{"compound": "cubic perovskite RuCaO3", "method": "optB88-vdW", "remark": "doubtful", "formation energy per atom [eV per atom]": -2.00}